When ordered Si0.5Sn0.5(110) in Pnnm, #58 (slab thickness 9.8 Å, H-passivated) is calculated with HSE06, the ionization potential is 5.1 eV.